PET-OMat-S (machine-learned potential) predicts that Zr4PtGa in I422 has a lowest zone-centre optic mode frequency (negative when imaginary) of 86.81 cm⁻¹.

PET-OMat-S (machine-learned potential) predicts that Ag3MnF7 in Cm, #8 has a lowest zone-centre optic mode frequency (negative when imaginary) of 38.08 cm⁻¹.

PET-OMat-S+D3(BJ) (machine-learned potential) gives Cs2CuAuI6 in I4/mmm, #139 a lowest zone-centre optic mode frequency (negative when imaginary) of 17.01 cm⁻¹.

r2SCAN gives LaCu3P2 in C2/m a lowest zone-centre optic mode frequency (negative when imaginary) of 59.04 cm⁻¹.